Simulation summary

compound  symmetry  method  result
Al$_{5}$Ca$_{2}$  C2/m, #12  r2SCAN meta-GGA  n(Al 3p) per atom summed over filled states 2.5; centre of gravity of the occupied Al 3p states with respect to the Fermi energy -2.96 eV
Bi$_{5}$Pt$_{2}$Ba$_{12}$  C2/m, #12  r2SCAN+rVV10  n(Ba 5p) per atom summed over filled states 6.0; centre of gravity of the occupied Ba 5p states with respect to the Fermi energy -14.49 eV; n(Pt 5d) per atom summed over filled states 9.5; centre of gravity of the occupied Pt 5d states with respect to the Fermi energy -3.19 eV; n(Bi 6s) per atom summed over filled states 1.9; centre of gravity of the occupied Bi 6s states with respect to the Fermi energy -10.37 eV
Sn$_{2}$FeBa$_{3}$O$_{9}$  P$\bar{3}$m1, #164  r2SCAN+U  n(Sn 5p) per atom summed over filled states 0.9; centre of gravity of the occupied Sn 5p states with respect to the Fermi energy -4.15 eV; n(O 2p) per atom summed over filled states 5.2; centre of gravity of the occupied O 2p states with respect to the Fermi energy -1.97 eV
Mn$_{4}$Be$_{3}$Ge$_{3}$O$_{12}$Se  P$\bar{4}$3n, #218  r2SCAN+U  n(O 2p) per atom summed over filled states 5.1; centre of gravity of the occupied O 2p states with respect to the top of the valence band -3.53 eV; n(Se 4p) per atom summed over filled states 5.1; centre of gravity of the occupied Se 4p states with respect to the top of the valence band -1.49 eV
RuCoHfSc  F$\bar{4}$3m, #216  r2SCAN meta-GGA  n(Sc 3d) per atom summed over filled states 1.9; centre of gravity of the occupied Sc 3d states with respect to the Fermi energy -2.21 eV; n(Hf 5d) per atom summed over filled states 3.0; centre of gravity of the occupied Hf 5d states with respect to the Fermi energy -2.45 eV; n(Co 3d) per atom summed over filled states 7.9; centre of gravity of the occupied Co 3d states with respect to the Fermi energy -1.93 eV
BiPb$_{2}$Tl$_{3}$Se$_{6}$  C2/m, #12  r2SCAN+rVV10  n(Tl 6s) per atom summed over filled states 1.7; centre of gravity of the occupied Tl 6s states with respect to the Fermi energy -4.73 eV; n(Tl 6p) per atom summed over filled states 1.2; n(Pb 6s) per atom summed over filled states 1.9; centre of gravity of the occupied Pb 6s states with respect to the Fermi energy -7.32 eV; n(Pb 6p) per atom summed over filled states 1.7
NpNaRbCl$_{5}$  C2/c, #15  r2SCAN+U  n(Rb 4p) per atom summed over filled states 6.0; centre of gravity of the occupied Rb 4p states with respect to the top of the valence band -10.57 eV; n(Np 6d) per atom summed over filled states 1.6; n(Np 5f) per atom summed over filled states 4.2; centre of gravity of the occupied Np 5f states with respect to the top of the valence band -0.35 eV; n(Cl 3p) per atom summed over filled states 5.5
Y2ScRu5B2  P4/mbm  r2SCAN meta-GGA  n(Y 4d) per atom summed over filled states 2.1; centre of gravity of the occupied Y 4d states with respect to the Fermi energy -2.23 eV; n(Sc 3d) per atom summed over filled states 1.8; centre of gravity of the occupied Sc 3d states with respect to the Fermi energy -1.53 eV; n(Ru 4d) per atom summed over filled states 7.3; centre of gravity of the occupied Ru 4d states with respect to the Fermi energy -1.99 eV
rhombohedral K$_3$Na$_3$PuI$_8$  R$\bar{3}$m  r2SCAN+U  n(K 3p) per atom summed over filled states 6.0; centre of gravity of the occupied K 3p states with respect to the top of the valence band -15.91 eV; n(Pu 6d) per atom summed over filled states 1.4; n(Pu 5f) per atom summed over filled states 6.0; centre of gravity of the occupied Pu 5f states with respect to the top of the valence band -0.34 eV; n(I 5p) per atom summed over filled states 5.6
B2 InY  -  r2SCAN meta-GGA  n(Y 4d) per atom summed over filled states 2.1; centre of gravity of the occupied Y 4d states with respect to the Fermi energy -2.06 eV; n(In 5s) per atom summed over filled states 1.2; centre of gravity of the occupied In 5s states with respect to the Fermi energy -5.98 eV; n(In 5p) per atom summed over filled states 2.2; centre of gravity of the occupied In 5p states with respect to the Fermi energy -2.30 eV
La4NiGa  C2/c  r2SCAN meta-GGA  n(La 5d) per atom summed over filled states 2.3; centre of gravity of the occupied La 5d states with respect to the Fermi energy -1.35 eV; n(La 4f) per atom summed over filled states 0.1; centre of gravity of the occupied La 4f states with respect to the Fermi energy -1.13 eV; n(Ni 3d) per atom summed over filled states 8.8; centre of gravity of the occupied Ni 3d states with respect to the Fermi energy -2.16 eV
CuIrCa$_{4}$  C2/c, #15  r2SCAN meta-GGA  n(Ir 5d) per atom summed over filled states 8.8; centre of gravity of the occupied Ir 5d states with respect to the Fermi energy -2.06 eV; n(Cu 3d) per atom summed over filled states 9.9; centre of gravity of the occupied Cu 3d states with respect to the Fermi energy -2.82 eV
RuMo$_{2}$V$_{3}$  Cmmm, #65  r2SCAN meta-GGA  n(V 3d) per atom summed over filled states 3.8; centre of gravity of the occupied V 3d states with respect to the Fermi energy -2.11 eV; n(Mo 4d) per atom summed over filled states 5.4; centre of gravity of the occupied Mo 4d states with respect to the Fermi energy -2.46 eV; n(Ru 4d) per atom summed over filled states 7.3; centre of gravity of the occupied Ru 4d states with respect to the Fermi energy -3.19 eV
Al$_{2}$Rh$_{3}$La$_{5}$  I2$_{1}$3, #199  r2SCAN meta-GGA  n(Al 3p) per atom summed over filled states 2.0; centre of gravity of the occupied Al 3p states with respect to the Fermi energy -2.16 eV
Rh$_{4}$La$_{2}$LiAs$_{3}$  P$\bar{4}$m2, #115  r2SCAN meta-GGA  n(As 4s) per atom summed over filled states 1.5; centre of gravity of the occupied As 4s states with respect to the Fermi energy -11.93 eV; n(As 4p) per atom summed over filled states 3.5; centre of gravity of the occupied As 4p states with respect to the Fermi energy -4.25 eV
NiZrSc  Pnma, #62  r2SCAN meta-GGA  n(Sc 3d) per atom summed over filled states 1.8; centre of gravity of the occupied Sc 3d states with respect to the Fermi energy -1.58 eV; n(Zr 4d) per atom summed over filled states 3.3; centre of gravity of the occupied Zr 4d states with respect to the Fermi energy -1.85 eV; n(Ni 3d) per atom summed over filled states 8.8; centre of gravity of the occupied Ni 3d states with respect to the Fermi energy -2.37 eV